DFT results

At the r2SCAN level, LaEuAs (I4/mmm) shows a magnetic moment per atom of 2.54 μB/atom.
According to r2SCAN+rVV10, KIBr2 (Pnma) has a magnetic moment per atom of 0.00 μB/atom.